We ran DFT (LDA) on tetragonal ordered CaCd<sub>0.5</sub>Hg<sub>0.5</sub>Ge [#115] (remark: doubtful: it includes the strain energy of another functional's geometry) and found that its energy of mixing from CaHgGe and CaCdGe in the P4/nmm structure is -6.013 meV/atom.